First-principles data

compound  symmetry  case  method  remark  result
Zn-doped AlAs (F-43m, 6.8×10²⁰ cm⁻³, 3.12% of Al sites substituted)  -  periodic charge-neutral doping, pristine r2SCAN lattice constants, SOC not included  LAK on r2SCAN geometries  not checked against measurements  free-hole-to-acceptor ratio p/NA 1
atomic O on MeCp/Ir(211) (1.6 MeCp per nm²)  -  lateral cell area: 1.82 nm²  r2SCAN+rVV10//rev-vdW-DF2  the same calculation in rev-vdW-DF2 missed its lab check on clean surfaces; the clean surface's cell may differ in width  ΔΔE_ads vs. clean surface (positive = weaker binding) 0.00 eV
hexagonal Ru  P63/mmc  defect pair of aluminum and off-center fluorine, each replacing one ruthenium atom,, 96-site supercell, pair separation 1.86 Å, lattice-site separation 2.65 Å, 2 common host neighbors, F coordinated by 2 Ru  PBEsol on rescaled r2SCAN geometries  the same calculation in r2SCAN missed its lab check on indium's pairs in Cu and Ag; may include binding to the vacancy beside F; the interaction reaches far, so further shells and periodic images may matter  E_bind (> 0 attractive, < 0 repulsive) 0.755 eV
indium zinc oxide (amorphous, 1 In per 1 Zn)  -  Zn atom (bonded to 4 O; 3.57 Å from the defect) at an O vacancy (charge +2; the missing O was bonded to 2 In and 2 Zn; nearest metals Zn at 2.4 Å, In at 2.5 Å, Zn at 2.7 Å, In at 2.8 Å and Zn at 2.9 Å)  r2SCAN  such values missed their lab check; a learned potential made the glass  nuclear quadrupole coupling constant C_Q of ⁶⁷Zn -23.9 MHz; η (EFG) 0.32
MoSi2  I4/mmm  Y on Mo's site, rich limits set by the pure elements or spontaneous vacancies, ignoring other compounds  r2SCAN  not checked against measurements; may not be converged with the cell's size  solution energy of Y under Mo-rich conditions, relative to bulk Y 3.89 eV; solution energy of Y under Si-rich conditions, relative to bulk Y 2.48 eV
regular Ge-Ge bond with 2 added H in the interfacial region of nitrided GeO2 on Ge(001)  -  located in Ge, interface 2 at a distance of 1.1 Å  HSE06  one site in one model; the passivant doesn't stay bonded at the defect; its depth differs with its charge; this method missed its lab check  isotropic Ge-73 hyperfine coupling constant of the atom with the largest spin density, charge state +3 -205.9 MHz
reaction Co(CO)4* + O* → Co(CO)3* + CO2* on the Co(0001) surface  -  -  r2SCAN+rVV10//rev-vdW-DF2  the same calculation in rev-vdW-DF2 missed its lab check; a ligand is bound by another atom than usual; its magnetic state may differ from rev-vdW-DF2's; a lower path, on which other bonds change too, may exist; only an estimate, as no saddle converged  E_act vs. separately adsorbed reactants 1.87 eV
Si–O bond cleavage in Si(OSiH3)F2-OSiH3 (a cluster model of SiO2) by HF2⁻ in aqueous solution  -  microsolvated by 6 extra waters, 1 mol/L etchant, associative route, not the most favorable path found  ωB97M-V/SMD//B3LYP-D4  this method missed its lab check  Gibbs free energy barrier at 25 °C (largest rise from the reactants or any preceding minimum) 35.4 kJ mol⁻¹